We ran r2SCAN meta-GGA on MgAg₃ (I4/mmm) and found that its enthalpy of formation is -0.13 eV per atom.

We ran r2SCAN+rVV10 on a La₃SnS₆(021) slab (Cmc2₁) and found that its surface energy γ is 0.55 J m-2.

We ran r2SCAN meta-GGA on NbMo6 (R-3m) and found that its magnetic moment is 0.00 μ_B/atom.

We ran r2SCAN meta-GGA on a Sc₈RuAg₂(101̄) slab (C2/m) and found that its surface energy γ is 1.23 J m-2.

We ran r2SCAN meta-GGA on ScRhGa₃ (Pnma) and found that its density ρ is 6.89 g/cc, its formation energy with respect to competing phases is 91 meV/atom, its energy of cohesion is 4.24 eV per atom and its density of states at the Fermi level is 0.33 per eV per atom.

When Cu₇Ge₃ (C2/m) is calculated with anisotropic Eliashberg theory in r2SCAN, the Tc (anisotropic Eliashberg, r2SCAN) is 0.2 K.

When Li₃Zn₃ScTi₅O₁₆ (P2₁) is calculated with HSE06 hybrid DFT, the ν (strongest IR line, HSE06) is 317 1/cm, the maximum IR mode intensity calculated with HSE06 is 2528 km/mol per formula unit, the total IR intensity per unit volume (HSE06) is 99.71 km/mol per Å³, the HSE06 IR intensity ratio I_max/ΣI is 9 % and the highest Γ-point phonon frequency without LO–TO splitting (HSE06) is 768 1/cm.

When LiGe₃SbTe₅ (R3m) is calculated with r2SCAN meta-GGA (remark: with spin-orbit coupling), the formation energy with respect to competing phases is 53 meV/atom.

We ran Boltzmann equation in r2SCAN on Sr₉Sn₃N₂ (P3̄m1) (remark: without scattering by electrons or spins; metallic, and in good metals electrons carry most of the heat; the lattice part leaves out scattering by electrons, so may be too high) and found that its ratio of κL in the most conductive direction to that in the least conductive at 300 K (Boltzmann transport, r²SCAN) is 1.20, its minimum over directions of the lattice thermal conductivity κl at 300 K from r2SCAN Boltzmann transport is 1.02 W/(m·K) and its r2SCAN direction-averaged lattice thermal conductivity κL at 300 K is 1.16 W/(m·K).

We ran r2SCAN meta-GGA on ThS (Fm-3m) and found that its shear modulus G is 41 GPa and its modulus of elasticity in tension is 110 GPa.

We ran r2SCAN meta-GGA on AgCrF₄ (P2₁/c) and found that its density ρ is 5.09 g/cc, its formation energy with respect to competing phases is 13 meV/atom and its energy of cohesion is 4.11 eV per atom.

When Er2CuCd (Fm-3m) is calculated with r2SCAN meta-GGA, the incompressibility is 71 GPa.